At the r2SCAN level, interstitial O at the Al-terminated θ-CuAl₂(001)/Ta-terminated WC-type TaN(0001) coincidence interface (solute coverage 1 atom per 1.08 nm², 3:15 coincidence cell, 15° rotation, TaN strained 0.1% and -3.7%) (remark: not checked against measurements; an idealized interface, with no sites tried inside the TaN; the host has moments that may be an artifact; the conductor would break within itself first; the fracture surfaces are metastable) shows a free-surface segregation energy from an interstitial site in bulk CuAl₂ (negative if bound), solute on the TaN fracture surface of -1.60 eV.